Computed values

| crystal | symmetry | system | method | remark | gallium-69 contact hyperfine constant [MHz] | Ga-69 dipolar hyperfine constant A<sub>dip</sub> (A∥ = A<sub>iso</sub> + 2A_dip) [MHz] |
|---|---|---|---|---|---|---|
| β-Ga<sub>2</sub>O<sub>3</sub> | C2/m, no. 12 | lithium–silicon defect pair (Li<sub>Ga</sub>–Si<sub>Ga</sub>), charge 0, spin 1/2, on the Ga site with 4 O at a mean 1.84 Å and the Ga site with 4 O at a mean 1.84 Å, about C1 symmetry, nucleus: Ga with 6 O at 1.93 to 2.08 Å, 2.01 Å from the atom with the most spin | hybrid DFT (HSE06) | the isotropic part lacks core polarization | -58.3 | -0.53 |
| GaN | - | calcium–magnesium defect pair (Ca<sub>Ga</sub>–Mg<sub>Ga</sub>), charge -1, spin 1/2, about Cs symmetry, nucleus: Ga with 4 N at 1.93 to 1.95 Å, 4.65 Å from the atom with the most spin, mean of 2 alike | hybrid DFT (HSE06) | the isotropic part lacks core polarization | -0.10 | 2.51 |